Calculated properties

Crystal, Symmetry, Theory, Result, experimental value
AsO5W, "C2/c, No. 15", r²SCAN+U, band gap pressure coefficient 14.7 meV/GPa; theoretical bandgap volume deformation potential α_V -0.74 eV; theoretical derivative of the smallest direct gap with respect to ln V -1.00 eV; log-log slope of magnetic moment versus volume 0.15; B 50.5 GPa, -
Bi2Mg6Pd, "P-62m, No. 189", DFT-r2SCAN, electric field gradient (EFG) V_zz at palladium nuclei 8.00 ×10²¹ V/m²; EFG asymmetry parameter η at the Pd site 0.00; Pd quadrupolar coupling constant C_Q (absolute value) 128 MHz; highest zero-field quadrupole resonance frequency of the Pd nuclei 38.3 MHz; electric field gradient (EFG) V_zz at bismuth nuclei 7.56 ×10²¹ V/m²; EFG asymmetry parameter η at the Bi site 0.00, -
Ca2ScY, "P4mm, No. 99", DFT-r2SCAN, Y 4d orbital occupancy per atom 2.3; Y 4d-band center vs. E_F (occupied states) -0.77 eV; Sc 3d orbital occupancy per atom 1.8; Sc 3d-band center vs. E_F (occupied states) -0.64 eV, -
CoLaY, "P21/m, No. 11", DFT-r2SCAN, heat of formation 0.01 eV per atom, -
As2Mg2Zn, "P3m1, No. 156", DFT-r2SCAN, E(VB) − E(VB−1) 0.00 eV, -
As2F16MgXe2, "Pbam, No. 55", r²SCAN+rVV10, B/G ratio 1.78; longitudinal acoustic velocity 2.74 km s⁻¹; transverse acoustic velocity 1.56 km s⁻¹; average acoustic velocity 1.73 km s⁻¹; Debye temp. 205 K; amorphous limit of the lattice thermal conductivity 0.52 W m⁻¹ K⁻¹, -
IOPu, "P4/nmm, No. 129", r²SCAN+rVV10, I quadrupolar coupling constant C_Q (absolute value) 70.4 MHz; highest zero-field quadrupole resonance frequency of the I nuclei 20.4 MHz, -
AgInSnSe4, Imma, r²SCAN+rVV10 shifted to the HSE06 gap, refractive index n (λ → ∞) 3.10; clamped-ion dielectric permittivity ε(∞) 9.60; index of refraction at 589 nm 3.07; birefringence in the long-wavelength limit 0.027; birefringence at 589 nm 0.244; threshold energy for direct absorption of 1 per micrometer 0.89 eV, -
Rb2CeNi3S6, Fmmm, DFT-r2SCAN, atomic volume 23.8 Å3/atom, -
Nb2Se6Ti, "C2/m, No. 12", r²SCAN+rVV10, Ti 3d projected DOS at the Fermi level (states/eV per Ti atom) 0.68; Nb 4d projected DOS at the Fermi level (states/eV per Nb atom) 1.41; Se 4p projected DOS at the Fermi level (states/eV per Se atom) 0.23, -
FeMo5V6, "Immm, No. 71", DFT-r2SCAN, V 3d projected DOS at the Fermi level (states/eV per V atom) 0.53; Mo 4d projected DOS at the Fermi level (states/eV per Mo atom) 0.44; Fe 3d projected DOS at the Fermi level (states/eV per Fe atom) 0.56, -
C22H28Br2N4O2PdS2, "P-1, No. 2", r²SCAN+rVV10, E(VB) − E(VB−1) 0.05 eV, -
Ca8Y, "I4/mmm, No. 139", DFT-r2SCAN, nearest-neighbour spacing d(Ca–Ca) 3.82 angstrom; Ca–Y nearest-neighbor distance 3.85 angstrom, -
BiPd, "P21/c, No. 14", DFT-r2SCAN, theoretical band gap E_g 0.00 eV, "BiPd (orthorhombic, Cmc21): band gap 0 eV (a metal, no gap)"
CSe3Y4, "Cmmm, No. 65", DFT-r2SCAN, wavelength of the dip in reflectivity 410 nm; reflectivity at the dip wavelength 21 %, -
Fr2YbAgBr6, Fm-3m, DFT-HSE06, theoretical band gap E_g 2.03 eV, -